DFT results

We ran PET-OMAD-S (machine-learned potential) on KNa3C4N4 (No. 42) (remark: doubtful: the cell and its end members may not have kept one structure) and found that its ΔE_mix vs. Pmmn NaCN and Pmmn KCN is 6.683 meV/atom.

We ran LDA on KNaC2N2 (No. 15) (remark: doubtful: it includes the strain energy of another functional's geometry) and found that its ΔE_mix vs. Pmmn NaCN and Pmmn KCN is -2.420 meV/atom.